DFT results

With SCAN, we obtain for Mg4Au4AlGa3 intermetallic [P-43m] (remark: doubtful: it includes the strain energy of another functional's geometry) an enthalpy of formation of -0.61 eV per atom.
Calculations on Ca3GeO [Imma] with HSE06 yield an enthalpy of formation of -1.60 eV per atom.
With LDA, we obtain for Sb4O4SeS [Pm] an enthalpy of formation of -1.08 eV per atom.
Calculations on In4NP2As [Amm2] with PET-OMAD-S (machine-learned potential) yield an enthalpy of formation of -0.03 eV per atom.
With SevenNet-0 (machine-learned potential), we obtain for La2InGe (lanthanum indium germanide) [Amm2] an enthalpy of formation of -0.69 eV per atom.
Calculations on ZnAl2SiN4 [I-42m] with PET-MAD-S 1.6 (machine-learned potential) yield an enthalpy of formation of -1.33 eV per atom.
With r2SCAN+rVV10+SOC, we obtain for PbZr2AsTe2 [P-4m2] an enthalpy of formation of -0.79 eV per atom.
Calculations on CuAgGa2O4 [P2/m] with r2SCAN yield an enthalpy of formation of -1.48 eV per atom.
With LAK, we obtain for PtPdNi2Si2 (platinum palladium nickel silicide) [P4mm] an enthalpy of formation of -0.57 eV per atom.
Calculations on CaZn5As4 (calcium zinc arsenide) [P-3m1] with r2SCAN yield an enthalpy of formation of -0.45 eV per atom.
Calculations on Ti3TaN (titanium tantalum nitride) [Pm-3m] with MS2 (remark: doubtful: it includes the strain energy of another functional's geometry) yield an enthalpy of formation of -0.75 eV per atom.
Calculations on Ag2CoAl3 intermetallic [P4/mmm] with MS0 yield an enthalpy of formation of -0.34 eV per atom.
With PBEsol, we obtain for Pd4AuIn intermetallic [C2/m] an enthalpy of formation of -0.33 eV per atom.
With MS1, we obtain for SrCaRh2Ge2 (strontium calcium rhodium germanide) [P4mm] (remark: doubtful: it includes the strain energy of another functional's geometry) an enthalpy of formation of -0.75 eV per atom.
With r2SCAN, we obtain for NaAgAu2Se2 (sodium silver gold selenide) [C2/m] an enthalpy of formation of -0.38 eV per atom.
Calculations on Mg3Ir2RhAl3 intermetallic [P-62m] with HSE06 yield an enthalpy of formation of -0.67 eV per atom.
Calculations on Sr2PtCo3 intermetallic [R-3m] with MACE-MPA-0 (machine-learned potential) yield an enthalpy of formation of 0.00 eV per atom.
With LDA, we obtain for Ni2ZnSb (nickel zinc antimonide) [Fm-3m] an enthalpy of formation of -0.15 eV per atom.
Calculations on TiFeMo intermetallic [Imma] with HSE06 yield an enthalpy of formation of 0.41 eV per atom.
With PET-OMat-S (machine-learned potential), we obtain for Mn2OsSn intermetallic [F-43m] an enthalpy of formation of 0.16 eV per atom.
With r2SCAN, we obtain for Y2GaGe (yttrium gallium germanide) [Amm2] an enthalpy of formation of -0.93 eV per atom.
Calculations on TaZrN2 [Pmc21] with r2SCAN yield an enthalpy of formation of -1.20 eV per atom.
Calculations on LaAg4 intermetallic [I4/mmm] with r2SCAN yield an enthalpy of formation of -0.19 eV per atom.
Calculations on AlGaB2Sb4 [Cm] with rSCAN (remark: doubtful: it includes the strain energy of another functional's geometry) yield an enthalpy of formation of 0.16 eV per atom.